First-principles data

## α-cristobalite SiO2(101) with 4.9 single silanols per nm², reaction O-InMe2* + H2O + H2O → O-InMe(OH)* + CH4 + H2O (co-reactant's ligand exchange; following O-H* + InMe3 → O-InMe2* + CH4; the grafted In is bonded to one O and one OH of the surface), 1.63 nm² cell
ωB97M-V//r2SCAN+rVV10 with a CCSD(T) cluster correction results
remark: not checked against measurements
joint adsorption energy of the two molecules in the pre-reaction state, bound if negative: -1.22 eV
E_rxn (separated products vs. separated reactants): -0.71 eV
E_rxn with the gaseous product still adsorbed, relative to the separated reactants: -1.86 eV
energy change on desorption of both gaseous reaction products: 1.15 eV

## B3 aluminum monophosphide, Be_Al, -1 charge state, 1 × 10²⁰ defects per cm³, excluding phonon scattering by free carriers
PBEsol (partly with r2SCAN force constants) + T-matrix and Boltzmann transport results
remark: the same calculation in r2SCAN missed its lab check on dopants that give free carriers; the defect's scattering is probably a little low
average rate of phonon scattering by defects at 1 THz from bond-stiffness changes alone: 0.0057 ns⁻¹
average rate of phonon scattering by defects at 1.5 THz from bond-stiffness changes alone: 0.044 ns⁻¹
average rate of phonon scattering by defects at 2 THz from bond-stiffness changes alone: 0.20 ns⁻¹
average rate of phonon scattering by defects at 3 THz from bond-stiffness changes alone: 2.3 ns⁻¹
average rate of phonon scattering by defects at 4 THz from bond-stiffness changes alone: 14 ns⁻¹
average rate of phonon scattering by defects at 6 THz from bond-stiffness changes alone: 5.9 ns⁻¹

## RuO(hfac) adsorbed on the Ru(0001) surface, hfac: hexafluoroacetylacetonate
RPBE//rev-vdW-DF2 results
remark: the same calculation in rev-vdW-DF2 missed its lab check
E_form (ref. Ru(s), H₂O(g), CH₄(g), HF(g), H₂(g)): 12.79 eV

## [RuO(H₂O)₅]2+ in water, octahedral structure, 2S + 1 = 3
B3LYP-D4/C-PCM with no outer waters results
bond length r(O-H) at the H bearing the most positive charge: 0.975 angstrom
vibrational ZPE: 345.3 kJ mol⁻¹
CN of Ru: 6

## cubic elemental silicon in No. 227, substitutional Sb on the Si site at the 90° Shockley partial dislocation, Burgers vector 1/6⟨112⟩, line along ⟨110⟩, glide plane (111), core structure: glide set, with the single-period reconstruction, one defect per 15.4 Å of line
HSE06 on r2SCAN geometries results
remark: not checked against measurements
equilibrium charge state q at the dislocation core for EF = E_VBM + Eg/2: 1 e
lowest-formation-energy charge state in the bulk crystal, EF at midgap: 1 e
(+1/0) transition level above the bulk valence band maximum for the defect at the dislocation core: 0.84 eV
(0/-1) transition level above the bulk valence band maximum for the defect at the dislocation core: 0.91 eV

## aqueous [Au(C3H4N2)(OH)], linear, singlet, ligand bound by 1 ring N, protonated at ring N; ligand, in any protonation state: imidazole
B3LYP-D4/C-PCM with no outer waters results
length of the bond between Au and the ring N of the ligand: 2.030 angstrom
Au–OH bond length: 2.013 angstrom

## the reaction Ti(NH2)F2* → Ti(NH)F2* + H* on N/Ti-terminated TiN(100)
harmonic transition-state theory on optB88-vdW//rev-vdW-DF2 results
remark: the same calculation in rev-vdW-DF2 missed its lab check on barriers
log₁₀ of the forward rate constant kf (s⁻¹) at 200 °C: 3.9
log₁₀ of the forward rate constant kf (s⁻¹) at 300 °C: 5.4
log₁₀ of the forward rate constant kf (s⁻¹) at 400 °C: 6.5
log10 kb (s⁻¹ per site, unit coverages) at 300 °C: 6.9

## the gas-phase insertion HfF4 + SiH2 → Hf(SiH2F)F3
ωB97X-D3(BJ) results
reaction entropy ΔSr (298 K, 1 bar): -128.4 J/(mol K)
reaction zero-point energy change ΔE_ZPE: 15.8 kJ mol⁻¹

## gas-phase reaction Mn(mmp)2 → Mn(mmp) + mmp, mmp: 1-methoxy-2-methyl-2-propoxo
PBE0-D3(BJ) results
remark: not checked against measurements
BDE at 298 K: 399.8 kJ mol⁻¹
ΔrS(298 K, 1 bar): 210 J/(mol K)

## monoclinic gallia, Mo_Ga, charge +3, on the Ga site with 4 O at 1.84 to 1.87 Å, atom: O with 1 Mo at 1.76 Å and 1 Ga at 2.19 Å, 1.8 Å from the defect
PBEsol ΔSCF on r2SCAN geometries results
remark: such values missed their lab check
O 1s XPS chemical shift vs. the equivalent site in the defect-free crystal: 1.95 eV
O 1s core-level binding energy shift relative to the average over O sites in the perfect crystal: 2.06 eV

## (010) surface of α-MoO₃ with 5.4 HF per nm² adsorbed on the clean surface, 1.29 nm^2 surface supercell
r2SCAN+rVV10 results
remark: a rebuilt layer, which a real surface needn't reach; the slab may be too thin
no. of broken back bonds (whole cell): 6

## cubic copper in No. 225, (111) cleavage with H occupying interstitial sites on the fracture plane, 18.09 H atoms/nm² (1 per primitive in-plane cell), charge-neutral supercell, cleaved between atomic layers 2.06 Å apart
PBEsol on rescaled r2SCAN geometries results
remark: not checked against measurements
relaxed W_sep (total for the two surfaces): 1.619 J/m^2